First-principles data

## SrZr3O6 (R32)
revPBE results
remark: doubtful: it includes the strain energy of another functional's geometry
ΔH_f: -2.94 eV/atom

## orthorhombic B2Al2P3As (Amm2)
PET-OMAD-S+D3(BJ) (machine-learned potential) results
ΔH_f: -0.17 eV/atom

## tetragonal ThPd4Al8 (I4/mmm)
AM05 results
remark: doubtful: it includes the strain energy of another functional's geometry
ΔH_f: -0.71 eV/atom

## orthorhombic BaPbZrNbO6 (Pmmm)
PBEsol results
ΔH_f: -2.73 eV/atom

## hexagonal In2VCS (P-6m2)
RPBE results
remark: doubtful: it includes the strain energy of another functional's geometry
ΔH_f: 0.23 eV/atom

## rhombohedral ScLaInAlO6 (R3)
LDA results
ΔH_f: -3.27 eV/atom

## Pt7Cu3 (C2)
PBE results
ΔH_f: -0.05 eV/atom

## rhombohedral W4IrNi (R-3m)
PBEsol results
ΔH_f: 0.75 eV/atom